Computed values

At the r2SCAN meta-GGA level, Ga-site Zn in wurtzite gallium mononitride (M_tot = 1 μ_B at q = 0, M_tot = 0 μ_B at q = -1) (remark: depends on the cell's size) shows a ΔQ (0/-1) of 0.46 amu^½ Å and a maximum displacement of any atom between the q = 0 and q = -1 geometries of 0.02 Å.
According to DD-r2SCAN, Zr-site Cr in monoclinic zirconium(IV) oxide in P21/c (M_tot = 2 μ_B at q = 0, M_tot = 3 μ_B at q = -1) has a ΔQ (0/-1) of 2.06 amu^½ Å and a maximum displacement of any atom between the q = 0 and q = -1 geometries of 0.14 Å.
At the HSE06 hybrid DFT level, interstitial Au in α-Al2O3 in R-3c (net spin 0 μB at charge +1 and 1 μB at charge 0, in a metastable form at charge 0) (remark: one charge is never the lowest (negative U); it has rearranged away from the named sites) shows a ΔQ (+1/0) of 4.43 amu^½ Å and a maximum displacement of any atom between the q = +1 and q = 0 geometries of 0.40 Å.
At the HSE06 hybrid DFT level, Hf-site Co in ordered Hf0.5Zr0.5O2 in Pc (M_tot = 5 μ_B at q = 0, M_tot = 4 μ_B at q = -1) (remark: the same atoms are lower as another defect) shows a ΔQ (0/-1) of 2.93 amu^½ Å and a maximum displacement of any atom between the q = 0 and q = -1 geometries of 0.23 Å.
According to DD-r2SCAN, Si-site P in zircon-type hafnium(IV) silicate (M_tot = 0 μ_B at q = +1, M_tot = 1 μ_B at q = 0) (remark: one charge is never the lowest (negative U)) has a ΔQ (+1/0) of 3.55 amu^½ Å and a maximum displacement of any atom between the q = +1 and q = 0 geometries of 0.38 Å.
According to HSE06 hybrid DFT, the Al–H complex (Al(Hf)–H(i)) in monoclinic hafnium(IV) oxide (M_tot = 1 μ_B at q = +1, M_tot = 0 μ_B at q = 0) (remark: the same atoms are lower as another defect) has a ΔQ (+1/0) of 2.95 amu^½ Å and a maximum displacement of any atom between the q = +1 and q = 0 geometries of 0.17 Å.
At the HISS level, Si-site Mn in beta-trisilicon tetranitride in P63/m (M_tot = 2 μ_B at q = +1, M_tot = 3 μ_B at q = 0) shows a ΔQ (+1/0) of 1.10 amu^½ Å and a maximum displacement of any atom between the q = +1 and q = 0 geometries of 0.11 Å.
At the HISS level, Si on N's site in wurtzite AlN in P63mc (net spin 3 μB at charge +2 and 2 μB at charge +1) (remark: the spin is unsure) shows a ΔQ (+2/+1) of 1.49 amu^½ Å and a maximum displacement of any atom between the q = +2 and q = +1 geometries of 0.15 Å.
At the r2SCAN meta-GGA level, Ir at an interstitial site in 4H-carborundum (M_tot = 0 μ_B at q = +3, M_tot = 1 μ_B at q = +2) (remark: one charge is never the lowest (negative U)) shows a ΔQ (+3/+2) of 1.25 amu^½ Å and a maximum displacement of any atom between the q = +3 and q = +2 geometries of 0.11 Å.
According to HSE06 hybrid DFT, near-interface Si dangling bond (back bonds: 2 Si, 1 O) in Al2O3 on Si(001) (d = 0.6 Å into Si, interface 2: lower Si(001)/Al2O3) (remark: one site in one model; this method failed its lab check; includes rebonding) has a ΔQ (0/-1) of 8.2 amu^½ Å.
At the HSE06 hybrid DFT level, In-site Li in zinc-blende indium monophosphide in F-43m (M_tot = 1 μ_B at q = -1, M_tot = 0 μ_B at q = -2) shows a ΔQ (-1/-2) of 3.06 amu^½ Å and a maximum displacement of any atom between the q = -1 and q = -2 geometries of 0.24 Å.
According to DD-r2SCAN, interstitial O in alpha-quartz SiO2 in P3221 (net spin 0 μB at charge 0 and 1 μB at charge -1) has a ΔQ (0/-1) of 5.82 amu^½ Å and a maximum displacement of any atom between the q = 0 and q = -1 geometries of 0.63 Å.
According to HSE06 hybrid DFT, La-site Al in hexagonal lanthanum sesquioxide in P-3m1 (M_tot = 1 μ_B at q = +1, M_tot = 0 μ_B at q = 0) has a ΔQ (+1/0) of 3.64 amu^½ Å and a maximum displacement of any atom between the q = +1 and q = 0 geometries of 0.26 Å.
According to HSE06 hybrid DFT, an N(Si)2 dangling-bond defect near the interfaces of Si3N4 with the polar faces of Al0.25Ga0.75N (N-face (000-1) Al0.25Ga0.75N/a-Si3N4 interface 2, 3.4 Å into the Si3N4) (remark: one site in one model; the defect moves or rebonds away from this site; this method missed its lab check; includes rebonding) has a ΔQ (+1/0) of 6.7 amu^½ Å.
According to HISS, the Al–vacancy complex (Al(Si)–V(Si)) in diamond cubic elemental silicon in Fd-3m (M_tot = 1 μ_B at q = 0, M_tot = 2 μ_B at q = -1) (remark: the spin is unsure) has a ΔQ (0/-1) of 3.63 amu^½ Å and a maximum displacement of any atom between the q = 0 and q = -1 geometries of 0.54 Å.
At the r2SCAN meta-GGA level, H at an interstitial site in carbon (C) in Fd-3m (M_tot = 1 μ_B at q = 0, M_tot = 0 μ_B at q = -1) shows a ΔQ (0/-1) of 0.25 amu^½ Å and a maximum displacement of any atom between the q = 0 and q = -1 geometries of 0.03 Å.
According to r2SCAN meta-GGA, Sb on Ga's site in InGaZnO4 in P2/m (with its cations ordered, net spin 1 μB at charge +1 and 0 μB at charge 0) (remark: one charge is never the lowest (negative U)) has a ΔQ (+1/0) of 3.42 amu^½ Å and a maximum displacement of any atom between the q = +1 and q = 0 geometries of 0.22 Å.
At the HSE06 hybrid DFT level, interstitial O near the interface of amorphous SiO2 on amorphous InGaZnO4 (0.4 Å into the amorphous InGaZnO4 from interface 2, bonded to 1 O + 1 Si at charge +1, bonded to 1 Si + 1 Zn at charge -2) (remark: one site in one model; the glass itself may hold the carrier; the defect moves or rebonds away from this site; not converged with the cell's size; this method missed its lab check; includes rebonding) shows a ΔQ (0/-2) of 20.3 amu^½ Å.
According to HSE06 hybrid DFT, H_i near the a-HfO2/a-Al2O3 interface (z = 4.6 Å into a-Al2O3 (z = 0 at interface 2), nearest bonded atoms 1 O at q = +1 and 2 Al at q = -1) (remark: one site in one model; this method missed its lab check; includes rebonding) has a ΔQ (+1/-1) of 11.0 amu^½ Å.
According to HSE06 hybrid DFT, an In vacancy in bixbyite diindium trioxide in Ia-3 (In site in a shell of 6 O, mean radius 2.19 Å, charge states +2 and +1 with net moments of 3 μB and 2 μB respectively) (remark: the same atoms are lower as another defect; the spin is unsure) has a ΔQ (+2/+1) of 2.92 amu^½ Å and a maximum displacement of any atom between the q = +2 and q = +1 geometries of 0.17 Å.
According to r2SCAN meta-GGA, Si-site N in zinc-blende Si0.5Ge0.5 (ordered alloy, total magnetic moment 0 μB for q = +1 and 1 μB for q = 0) has a ΔQ (+1/0) of 0.66 amu^½ Å and a maximum displacement of any atom between the q = +1 and q = 0 geometries of 0.02 Å.
According to HSE06 hybrid DFT, H_i near the a-Al2O3/a-InGa3Zn2O8 interface (z = 2.4 Å into a-Al2O3 (z = 0 at interface 2), nearest bonded atoms 1 O at q = +1 and 2 Al at q = -1) (remark: one site in one model; one charge is only metastable; this method missed its lab check; includes rebonding) has a ΔQ (+1/-1) of 7.1 amu^½ Å.
According to HISS, O-site As in beta-gallium sesquioxide in C2/m (on O bonded to 3 Ga at 1.91 Å on average, magnetization 0 μB per cell at charge +3 and 1 μB per cell at charge +2, not the lowest-energy form at charge +3) (remark: it has rearranged away from the named sites; one charge is never the lowest (negative U)) has a ΔQ (+3/+2) of 5.59 amu^½ Å and a maximum displacement of any atom between the q = +3 and q = +2 geometries of 0.49 Å.
At the HSE06 hybrid DFT level, substitutional Rh in alpha-germanium (M_tot = 0 μ_B at q = +1, M_tot = 1 μ_B at q = 0) shows a ΔQ (+1/0) of 3.29 amu^½ Å and a maximum displacement of any atom between the q = +1 and q = 0 geometries of 0.14 Å.